m-hafnium dioxide, aluminum–copper defect pair (Al_Hf–Cu_i), charge +1, spin 1/2, about C1 symmetry, nucleus: Hf with 7 O at 2.04 to 2.22 Å, 3.88 Å from the atom with the most spin by r2SCAN on HSE06 geometries (remark: hardly checked against measurements for such a metal; the isotropic part lacks core polarization) => isotropic hyperfine coupling constant of ¹⁷⁷Hf 2.75 MHz, ¹⁷⁷Hf dipolar HFC A_dip (A∥ = A_iso + 2A_dip) 0.81 MHz
hafnium zirconate (#7), aluminum–yttrium defect pair (AlHf–YZr), polar orthorhombic phase, Hf and Zr in alternate (001) planes, charge -1, spin 1/2, about C1 symmetry, nucleus: Hf with 7 O at 2.03 to 2.28 Å, 4.63 Å from the atom with the most spin by r2SCAN on HSE06 geometries (remark: this charge is never the stable one; the isotropic part lacks core polarization) => isotropic hyperfine coupling constant of ¹⁷⁷Hf 3.45 MHz, ¹⁷⁷Hf dipolar HFC A_dip (A∥ = A_iso + 2A_dip) 0.82 MHz